PBE0 run on Hf₂TiVO₈ [#8], +2% biaxial strain parallel to (100) finished: calculated band gap = 3.55 eV
PBEsol run on VTaTe4 [P2/m], on the lattice of VPtTe4 finished: calculated band gap = 0.00 eV